Calculated properties

Task: estimate the PET-OMat-S+D3(BJ) (machine-learned potential) result for BiSbSeTe2 (R3m, #160).
Answer: shear modulus (Hill average) 18.29 GPa, Young's modulus (Hill average) 46.96 GPa, elastic constant C11 64.93 GPa, elastic constant C12 20.31 GPa, elastic constant C13 26.64 GPa and elastic constant C33 50.31 GPa

Q: What does PBE+U give for the rock-salt manganese(II) oxide(001) surface (Fm-3m, #225) (slab thickness = 10.8 Å) (remark: not the ground state; doubtful: it includes the strain energy of another functional's geometry)?
A: The surface energy is 0.04 J/m2.

Q: What does PBE give for ordered Zn0.5Cd0.5In2O4 (F-43m, #216)?
A: The density is 6.525 g/cm³, the mean distance to the nearest neighbour is 2.158 Å, the lattice constant a is 9.201 Å, the mean distance from Zn to its 4 nearest neighbours is 2.099 Å and the mean distance from Cd to its 4 nearest neighbours is 2.198 Å.

Task: estimate the LDA result for the iron(110) surface (Fm-3m, #225) (slab thickness = 10.8 Å) (remark: doubtful).
Answer: density of states within about 0.2 eV of the Fermi level 1.821 states/eV per atom

Q: What does PBEsol give for PdAuCuSn2 (P3m1)?
A: The density of states within about 0.2 eV of the Fermi level is 0.339 states/eV per atom.

Q: What does LDA give for the (001) surface plane of vanadium dioxide(R) (slab thickness = 5.4 Å)?
A: The mean distance to the nearest neighbour is 1.779 Å, the distance between the film's outermost nuclei is 4.267 Å and the shortest distance between two atoms is 1.741 Å.

Task: estimate the PBEsol result for Ti2Al2CN (Imm2).
Answer: volume 12.2 Å³/atom

Q: What does PBEsol give for IrCo2NiAl4 (Pmmm, #47)?
A: The density of states within about 0.4 eV of the Fermi level is 0.449 states/eV per atom, the spin polarisation near the Fermi level is 7.47 % and the largest spin moment on one atom is 0.307 μB.

Task: estimate the PBEsol result for a (11-20) film of AsP (approximately 9 Å thick, with Si on the outermost As sites).
Answer: mean distance to the nearest neighbour 2.304 Å, height between the outermost atoms 7.081 Å and distance from a replaced site to the nearest atom of the rest of the film 2.264 Å

Task: estimate the PBE result for Co2Pd (P-3m1).
Answer: lattice constant a 2.634 Å, lattice constant c 6.305 Å, density 9.829 g/cm³, mean distance to the nearest neighbour 2.498 Å and shortest distance between two atoms 2.430 Å

Task: estimate the r2SCAN result for the (101) surface of SrRh2Ge2 (I4/mmm) (3.9 Å film) (remark: doubtful: it includes the strain energy of another functional's geometry).
Answer: surface energy 1.33 J/m2

Q: What does r2SCAN+D3(BJ) give for HfMoS4 (Cm, #8)?
A: The volume is 19.7 Å³/atom.